Calculated properties

crystal  symmetry  case  functional  magnetic moment per atom [Bohr magnetons per atom]
cubic Y2MnS4  Fd-3m, cubic  uniaxial strain ε = +3% along [001]  rSCAN  0.71